Computed values

According to PET-OMat-S (machine-learned potential), α-Sn2P2O7 (P21/c) (+3% biaxial strain in the (001) plane) has an E(ε) − E(0) of 4.630 meV/atom and a half-trace of the in-plane stress tensor (compression negative) of 1.309 GPa.

According to PBEsol, ZnI2O6 (P21) (+0.75% biaxial strain in the (001) plane) has an E(ε) − E(0) of 0.131 meV/atom and a half-trace of the in-plane stress tensor (compression negative) of 0.447 GPa.

According to PET-OMat-S (machine-learned potential), 24R-ZnS ((11-20) in-plane biaxial strain of +1.5%) has an E(ε) − E(0) of 3.652 meV/atom and a half-trace of the in-plane stress tensor (compression negative) of 1.933 GPa.

At the PET-OMat-S (machine-learned potential) level, orthorhombic TiPtSiGe (#31) (uniaxial strain ε = +1% along [100]) shows an E(ε) − E(0) of 0.313 meV/atom and a σ<sub>uniaxial</sub> (tensile > 0) of 0.626 GPa.

At the rigid-ion Morse (force field) level, Ba2ZrTiO6 (P4mm) (+3% biaxial strain in the (110) plane) (remark: doubtful) shows an E(ε) − E(0) of 24.40 meV/atom and a half-trace of the in-plane stress tensor (compression negative) of 8.981 GPa.

According to r²SCAN, thortveitite-type Cd<sub>2</sub>V<sub>2</sub>O<sub>7</sub> ((001) in-plane biaxial strain of -3.6%) has an E(ε) − E(0) of 10.87 meV/atom and a half-trace of the in-plane stress tensor (compression negative) of -3.247 GPa.

At the PET-MAD-S 1.6 (machine-learned potential) level, tetragonal ZrSiO<sub>4</sub> (#141) (-4.5% [110] uniaxial strain, lateral dimensions fixed) shows an E(ε) − E(0) of 21.15 meV/atom and a σ<sub>uniaxial</sub> (tensile > 0) of -14.34 GPa.

According to PBEsol, orthorhombic Li<sub>2</sub>GeO<sub>3</sub> (#36) ((001) in-plane biaxial strain of -2.4%) has an E(ε) − E(0) of 5.636 meV/atom and a half-trace of the in-plane stress tensor (compression negative) of -3.610 GPa.

According to GFN1-xTB (tight binding), rhombohedral SiGe (#166) ((0001) in-plane biaxial strain of +2%) has an E(ε) − E(0) of 8.761 meV/atom and a half-trace of the in-plane stress tensor (compression negative) of 2.929 GPa.

According to r²SCAN, monoclinic Pb<sub>3</sub>Zr<sub>2</sub>TiO<sub>9</sub> (#6) ((010) in-plane biaxial strain of +1.6%) has an E(ε) − E(0) of 3.985 meV/atom and a half-trace of the in-plane stress tensor (compression negative) of 2.931 GPa.

At the PBE level, trigonal MgZn<sub>4</sub>CdO<sub>6</sub> (#156) ((0001) in-plane biaxial strain of +1.6%) shows an E(ε) − E(0) of 3.605 meV/atom and a half-trace of the in-plane stress tensor (compression negative) of 2.735 GPa.

At the PET-OMAD-S (machine-learned potential) level, orthorhombic Ti<sub>2</sub>W<sub>5</sub> (#69) (+2% [100] uniaxial strain, lateral dimensions fixed) shows an E(ε) − E(0) of 6.324 meV/atom and a σ<sub>uniaxial</sub> (tensile > 0) of 6.362 GPa.

According to MACE-MPA-0 (machine-learned potential), rhombohedral Mg<sub>2</sub>TiGeO<sub>6</sub> (#146) (+1.6% biaxial (0001) strain at constant perpendicular cell length) has an E(ε) − E(0) of 7.101 meV/atom and a half-trace of the in-plane stress tensor (compression negative) of 6.680 GPa.

At the SevenNet-l3i5 (machine-learned potential) level, tetragonal BaRhAgAs<sub>2</sub> (#119) ((001) in-plane biaxial strain of -3%) shows an E(ε) − E(0) of 7.148 meV/atom and a half-trace of the in-plane stress tensor (compression negative) of -1.800 GPa.

At the PBE level, a sheet of HfZrS<sub>4</sub> (uniaxially strained by +2.4% along a shortest lattice vector) shows an E(ε) − E(0) of 4.975 meV/atom and a σ<sub>2D</sub> (uniaxial, tensile positive) of 1.684 N/m.

According to CHGNet 0.3.0 (machine-learned potential), tetragonal MnFePtCo (#99) (-4.5% [001] uniaxial strain, lateral dimensions fixed) has an E(ε) − E(0) of 11.74 meV/atom and a σ<sub>uniaxial</sub> (tensile > 0) of -5.945 GPa.

According to PBEsol, a sheet of BiSBr (isotropic in-plane strain of -0.75%) has an E(ε) − E(0) of 1.006 meV/atom and an average in-plane stress (tensile positive) of -0.476 N/m.

At the PET-OMAD-S (machine-learned potential) level, orthorhombic Ta<sub>3</sub>CN<sub>2</sub> (#38) ((010) in-plane biaxial strain of +1%) shows an E(ε) − E(0) of 3.866 meV/atom and a half-trace of the in-plane stress tensor (compression negative) of 5.405 GPa.

At the RPBE level, beta-Si3N4 (P63/m) (-2.4% biaxial strain in the (0001) plane, other dimensions held) (remark: doubtful: it includes the strain energy of another functional's geometry) shows an E(ε) − E(0) of 45.06 meV/atom.

According to PBEsol, tetragonal PbSnTe<sub>2</sub> (#123) (+1.5% [100] uniaxial strain, lateral dimensions fixed) has an E(ε) − E(0) of 1.804 meV/atom and a σ<sub>uniaxial</sub> (tensile > 0) of 1.190 GPa.

According to SevenNet-l3i5 (machine-learned potential), tetragonal Sr<sub>2</sub>Cu<sub>3</sub>O<sub>4</sub>Br<sub>2</sub> (#139) (uniaxial strain ε = +1% along [001]) has an E(ε) − E(0) of 0.196 meV/atom and a σ<sub>uniaxial</sub> (tensile > 0) of 0.328 GPa.

At the PET-OMAD-S (machine-learned potential) level, cooperite (PtS) (under +1.8% shear between [110] and [001]) shows an E(ε) − E(0) of 0.529 meV/atom and a shear stress of 0.487 GPa.

At the PBE+D3(BJ) level, Janus SnSSe (P3m1) (-1.5% biaxial strain in the (0001) plane) shows an E(ε) − E(0) of 4.613 meV/atom and a half-trace of the in-plane stress tensor (compression negative) of -2.076 GPa.

According to PET-MAD-S 1.6+D3(BJ) (machine-learned potential), trigonal W<sub>4</sub>Se<sub>7</sub>Te (#156) ((0001) in-plane biaxial strain of -2.4%) has an E(ε) − E(0) of 17.16 meV/atom and a half-trace of the in-plane stress tensor (compression negative) of -5.537 GPa.